Formula, System, Method, Remark, Result
amorphous phase of In-Ga-Zn-O with 1:4:1 cation stoichiometry, "O atom (bonded to 1 In and 2 Ga; 3.49 Å from the defect) at interstitial H (charge +1; as a hydroxyl; nearest metals Zn at 2.4 Å, In at 2.7 Å, In at 2.8 Å, Zn at 2.9 Å and Ga at 3.2 Å)", LAK on r²SCAN geometries, such values missed their lab check; a learned potential made the glass, ¹⁷O quadrupolar coupling constant C_Q 4.45 MHz
amorphous In-Ga oxide (In:Ga = 1:5), "O atom (bonded to 3 Ga; 2.56 Å from the defect) at an O vacancy holding one H (charge -1; as H on metal; the missing O was bonded to 1 In and 2 Ga; nearest metals Ga at 1.6 Å, Ga at 2.0 Å, In at 2.2 Å, Ga at 3.3 Å and Ga at 3.3 Å)", LAK on r²SCAN geometries, "such values missed their lab check; a learned potential made the glass; metals trap two of the electrons, and in HSE06 such forms are almost never as stable as charge +1", ¹⁷O quadrupolar coupling constant C_Q 4.70 MHz
a-InGaO (In:Ga = 1:1), "O atom (bonded to 2 In and 1 Ga at 2.00 to 2.13 Å), defect-free, quenched sample 7", HSE06 on r²SCAN geometries, such values missed their lab check; a learned potential made the glass, ¹⁷O quadrupolar coupling constant C_Q 3.87 MHz
a-InZnO (In:Zn = 2:1), "O atom (bonded to 4 Zn; 2.84 Å from the defect) at an O vacancy holding one H (charge +1; as H on metal; the missing O was bonded to 3 In and 1 Zn; nearest metals In at 2.0 Å, Zn at 2.2 Å, In at 2.2 Å, In at 2.7 Å and Zn at 3.3 Å)", HSE06 on r²SCAN geometries, such values missed their lab check; a learned potential made the glass, ¹⁷O quadrupolar coupling constant C_Q 2.46 MHz
a-GaZnO (Ga:Zn = 1:1), "O atom (bonded to 1 Ga and 2 Zn; 2.50 Å from the defect) at interstitial H (charge +1; as a hydroxyl; nearest metals Ga at 2.4 Å, Zn at 2.6 Å, Ga at 3.2 Å, Zn at 3.4 Å and Zn at 3.6 Å)", LAK on r²SCAN geometries, such values missed their lab check; a learned potential made the glass; includes a lasting rearrangement of the glass, ¹⁷O quadrupolar coupling constant C_Q 3.71 MHz
a-GaZnO (Ga:Zn = 1:2), "O atom (bonded to 1 Ga and 3 Zn; 2.45 Å from the defect) at interstitial H (charge -1; as H on metal; nearest metals Zn at 1.7 Å, Zn at 1.7 Å, Zn at 2.6 Å, Ga at 2.7 Å and Zn at 2.7 Å)", r²SCAN, such values missed their lab check; a learned potential made the glass; usually not the lowest form at this charge, ¹⁷O quadrupolar coupling constant C_Q -4.08 MHz; asymmetry parameter of the nuclear quadrupole interaction 0.59
a-InZnO (In:Zn = 1:2), "O atom (bonded to 2 In and 2 Zn at 1.93 to 2.35 Å), defect-free, quenched sample 3", HSE06 on r²SCAN geometries, such values missed their lab check; a learned potential made the glass, ¹⁷O quadrupolar coupling constant C_Q 1.64 MHz
amorphous Ga2O3, "O atom (bonded to 3 Ga; 2.65 Å from the defect) at an O vacancy holding one H (charge -1; as H on metal; the missing O was bonded to 3 Ga; nearest metals Ga at 1.9 Å, Ga at 1.9 Å, Ga at 2.0 Å, Ga at 2.6 Å and Ga at 3.2 Å)", r²SCAN, such values missed their lab check; a learned potential made the glass; metals trap two of the electrons, ¹⁷O quadrupolar coupling constant C_Q 3.80 MHz; asymmetry parameter of the nuclear quadrupole interaction 0.25
amorphous In-Ga-Zn oxide (In:Ga:Zn = 2:1:3), "O atom (bonded to 2 Ga and 1 Zn; 1.84 Å from the defect) at an O vacancy (charge +2; the missing O was bonded to 1 Ga and 3 Zn; nearest metals Zn at 2.2 Å, Ga at 2.2 Å, Zn at 2.2 Å, Zn at 2.6 Å and Ga at 3.2 Å)", LAK on r²SCAN geometries, such values missed their lab check; a learned potential made the glass; includes a lasting rearrangement of the glass, ¹⁷O quadrupolar coupling constant C_Q 4.13 MHz
amorphous In-Ga-Zn oxide (In:Ga:Zn = 3:2:1), "O atom (bonded to 3 In; 2.97 Å from the defect) at an O vacancy (charge +2; the missing O was bonded to 3 In and 1 Zn; nearest metals In at 2.3 Å, In at 2.3 Å, Zn at 2.5 Å, In at 2.5 Å and Ga at 3.4 Å)", HSE06 on r²SCAN geometries, "such values missed their lab check; a learned potential made the glass; includes a lasting rearrangement of the glass; the sign means little, as η is near 1", ¹⁷O quadrupolar coupling constant C_Q -4.26 MHz
amorphous In-Ga-Zn oxide (In:Ga:Zn = 2:3:1), "O atom (bonded to 1 In, 1 Ga and 1 Zn; 3.60 Å from the defect) at an O vacancy holding one H (charge +1; as H on metal; the missing O was bonded to 1 In and 2 Ga; nearest metals Ga at 1.6 Å, In at 2.5 Å, Ga at 2.8 Å, Ga at 2.8 Å and In at 3.2 Å)", r²SCAN, "such values missed their lab check; a learned potential made the glass; includes a lasting rearrangement of the glass; the sign means little, as η is near 1", ¹⁷O quadrupolar coupling constant C_Q 4.70 MHz; asymmetry parameter of the nuclear quadrupole interaction 0.92
amorphous In-Zn oxide (In:Zn = 1:5), "O atom (bonded to 4 Zn; 3.90 Å from the defect) at interstitial H (charge -1; as H on metal; nearest metals Zn at 1.6 Å, Zn at 1.9 Å, Zn at 2.1 Å, Zn at 3.0 Å and Zn at 3.1 Å)", LAK on r²SCAN geometries, such values missed their lab check; a learned potential made the glass; usually not the lowest form at this charge, ¹⁷O quadrupolar coupling constant C_Q 1.42 MHz
amorphous phase of InGaZnO4 (3 K/ps quench), "O atom (bonded to 2 In, 1 Ga and 1 Zn; 3.84 Å from the defect) at an O vacancy holding one H (charge -1; as H on metal; the missing O was bonded to 1 In, 1 Ga and 2 Zn; nearest metals Zn at 1.3 Å, Ga at 1.9 Å, Zn at 1.9 Å, In at 2.6 Å and Ga at 3.2 Å)", HSE06 on r²SCAN geometries, "such values missed their lab check; a learned potential made the glass; it may ionize in a larger cell; metals trap two of the electrons, and in HSE06 such forms are almost never as stable as charge +1", ¹⁷O quadrupolar coupling constant C_Q -2.25 MHz
a-InGaO (In:Ga = 2:1), "O atom (bonded to 2 In and 1 Ga at 1.92 to 2.17 Å), defect-free, quenched sample 7", HSE06 on r²SCAN geometries, such values missed their lab check; a learned potential made the glass, ¹⁷O quadrupolar coupling constant C_Q 4.75 MHz
a-InZnO (In:Zn = 5:1), "O atom (bonded to 4 In at 2.10 to 2.35 Å), defect-free, quenched sample 6", HSE06 on r²SCAN geometries, such values missed their lab check; a learned potential made the glass, ¹⁷O quadrupolar coupling constant C_Q 1.59 MHz
amorphous In-Ga-Zn oxide (In:Ga:Zn = 3:1:1), "O atom (bonded to 3 In and 1 Zn; 3.15 Å from the defect) at an O vacancy holding one H (charge +1; as H on metal; the missing O was bonded to 2 In and 2 Zn; nearest metals Zn at 1.7 Å, Zn at 1.8 Å, In at 2.5 Å, In at 2.7 Å and Zn at 3.6 Å)", r²SCAN, such values missed their lab check; a learned potential made the glass, ¹⁷O quadrupolar coupling constant C_Q -1.85 MHz; asymmetry parameter of the nuclear quadrupole interaction 0.73
amorphous phase of In-Ga-Zn-O with 1:3:6 cation stoichiometry, "O atom (bonded to 1 Ga and 2 Zn at 1.83 to 1.93 Å), defect-free, quenched sample 7", HSE06 on r²SCAN geometries, such values missed their lab check; a learned potential made the glass, ¹⁷O quadrupolar coupling constant C_Q 4.12 MHz
a-GaZnO (Ga:Zn = 1:5), "O atom (neighbours Ga at 1.91 Å (which has 5 O), Zn at 1.93 Å (4 O), Zn at 2.05 Å (4 O), Zn at 2.08 Å (4 O); 2.76 Å from the defect) at interstitial H (charge -1; as H on metal; nearest metals Zn at 1.6 Å, Ga at 2.6 Å, Zn at 2.7 Å, Zn at 3.0 Å and Ga at 3.0 Å)", r²SCAN, "such values missed their lab check; a learned potential made the glass; usually not the lowest form at this charge; includes a lasting rearrangement of the glass; the sign means little, as η is near 1", ¹⁷O quadrupolar coupling constant C_Q 2.20 MHz; asymmetry parameter of the nuclear quadrupole interaction 0.98
amorphous phase of In-Ga-Zn-O with 5:1:3 cation stoichiometry, "O atom (bonded to 1 In, 1 Ga and 2 Zn; 3.71 Å from the defect) at an O vacancy (charge 0; the missing O was bonded to 3 In and 1 Zn; nearest metals Zn at 1.7 Å, In at 2.0 Å, In at 2.2 Å, In at 2.8 Å and Zn at 3.0 Å)", HSE06 on r²SCAN geometries, such values missed their lab check; a learned potential made the glass; it may ionize in a larger cell, ¹⁷O quadrupolar coupling constant C_Q 2.34 MHz
a-InGaO (In:Ga = 1:2), "O atom (bonded to 3 Ga; 2.38 Å from the defect) at an O vacancy holding two H (charge +2; as one H on metal and a hydroxyl; the missing O was bonded to 3 Ga; nearest metals Ga at 1.8 Å, Ga at 2.3 Å, Ga at 2.7 Å, Ga at 3.0 Å and Ga at 3.0 Å)", LAK on r²SCAN geometries, such values missed their lab check; a learned potential made the glass, ¹⁷O quadrupolar coupling constant C_Q 6.51 MHz
amorphous phase of In-Ga-Zn-O with 4:2:3 cation stoichiometry, "O atom (bonded to 3 In; 2.49 Å from the defect) at an O vacancy (charge +2; the missing O was bonded to 4 In; nearest metals In at 2.3 Å, In at 2.5 Å, In at 2.6 Å, Zn at 3.2 Å and In at 3.4 Å)", r²SCAN, such values missed their lab check; a learned potential made the glass, ¹⁷O quadrupolar coupling constant C_Q 4.22 MHz; asymmetry parameter of the nuclear quadrupole interaction 0.85
amorphous Ga-Zn oxide (Ga:Zn = 2:1), "O atom (bonded to 2 Ga and 1 Zn at 1.82 to 1.96 Å), defect-free, quenched sample 3", HSE06 on r²SCAN geometries, such values missed their lab check; a learned potential made the glass, ¹⁷O quadrupolar coupling constant C_Q 6.03 MHz
amorphous phase of In-Ga-Zn-O with 1:1:4 cation stoichiometry, "O atom (bonded to 2 In and 2 Zn; 3.14 Å from the defect) at interstitial H (charge -1; as H on metal; nearest metals Zn at 1.6 Å, Zn at 1.7 Å, In at 2.9 Å, In at 2.9 Å and Zn at 3.0 Å)", HSE06 on r²SCAN geometries, such values missed their lab check; a learned potential made the glass; usually not the lowest form at this charge, ¹⁷O quadrupolar coupling constant C_Q 3.71 MHz
amorphous Ga-Zn oxide (Ga:Zn = 5:1), "O atom (bonded to 4 Ga at 1.83 to 2.34 Å), defect-free, quenched sample 8", HSE06 on r²SCAN geometries, such values missed their lab check; a learned potential made the glass, ¹⁷O quadrupolar coupling constant C_Q -3.82 MHz
amorphous In-Ga-Zn oxide (In:Ga:Zn = 10:1:1), "O atom (bonded to 4 In; 3.03 Å from the defect) at an O vacancy with one H 2.7 Å away (charge -1; as H on metal; the missing O was bonded to 3 In; the metals nearest to the vacant site are Ga at 1.6 Å, In at 2.1 Å, In at 2.1 Å, In at 2.2 Å and In at 3.9 Å)", r²SCAN, "such values missed their lab check; a learned potential made the glass; it may ionize in a larger cell; metals trap two of the electrons, and in HSE06 such forms are almost never as stable as charge +1", ¹⁷O quadrupolar coupling constant C_Q 2.81 MHz; asymmetry parameter of the nuclear quadrupole interaction 0.79
amorphous phase of In-Ga-Zn-O with 1:3:2 cation stoichiometry, "O atom (bonded to 2 In and 2 Ga; 3.81 Å from the defect) at interstitial H (charge +1; as a hydroxyl; nearest metals Ga at 2.4 Å, Ga at 2.5 Å, Ga at 2.5 Å, Zn at 2.6 Å and In at 3.1 Å)", HSE06 on r²SCAN geometries, such values missed their lab check; a learned potential made the glass, ¹⁷O quadrupolar coupling constant C_Q 4.48 MHz
amorphous phase of In-Ga-Zn-O with 1:1:2 cation stoichiometry, "O atom (bonded to 1 In, 1 Ga and 1 Zn; 3.27 Å from the defect) at an O vacancy (charge 0; the missing O was bonded to 1 Ga and 2 Zn; nearest metals Zn at 1.6 Å, Ga at 1.6 Å, Zn at 2.1 Å, Zn at 3.3 Å and Ga at 3.3 Å)", r²SCAN, such values missed their lab check; a learned potential made the glass; includes a lasting rearrangement of the glass, ¹⁷O quadrupolar coupling constant C_Q 5.27 MHz; asymmetry parameter of the nuclear quadrupole interaction 0.89
a-InGaO (In:Ga = 3:1), "O atom (bonded to 2 In and 1 Ga at 1.87 to 2.18 Å), defect-free, quenched sample 5", r²SCAN, such values missed their lab check; a learned potential made the glass, ¹⁷O quadrupolar coupling constant C_Q 4.78 MHz; asymmetry parameter of the nuclear quadrupole interaction 0.11
amorphous In2O3, "O atom (bonded to 3 In; 3.07 Å from the defect) at interstitial H (charge +1; as a hydroxyl; nearest metals In at 2.6 Å, In at 2.7 Å, In at 2.7 Å, In at 2.9 Å and In at 2.9 Å)", LAK on r²SCAN geometries, such values missed their lab check; a learned potential made the glass, ¹⁷O quadrupolar coupling constant C_Q 5.02 MHz
amorphous phase of In-Ga-Zn-O with 5:1:6 cation stoichiometry, "O atom (bonded to 3 In and 1 Zn; 2.71 Å from the defect) at an O vacancy (charge 0; the missing O was bonded to 2 In and 2 Zn; nearest metals In at 1.6 Å, In at 1.9 Å, Zn at 2.3 Å, Zn at 2.7 Å and Zn at 2.9 Å)", HSE06 on r²SCAN geometries, "such values missed their lab check; a learned potential made the glass; the sign means little, as η is near 1", ¹⁷O quadrupolar coupling constant C_Q 1.48 MHz
amorphous In-Ga-Zn oxide (In:Ga:Zn = 1:2:1), "O atom (bonded to 2 In and 1 Ga; 3.11 Å from the defect) at interstitial H (charge -1; as a hydroxyl; nearest metals Ga at 2.3 Å, Ga at 2.3 Å, Zn at 2.8 Å, Zn at 3.0 Å and In at 3.0 Å)", r²SCAN, "such values missed their lab check; a learned potential made the glass; metals trap two of the electrons, and in HSE06 such forms are almost never as stable as charge +1; includes a lasting rearrangement of the glass", ¹⁷O quadrupolar coupling constant C_Q 3.83 MHz; asymmetry parameter of the nuclear quadrupole interaction 0.30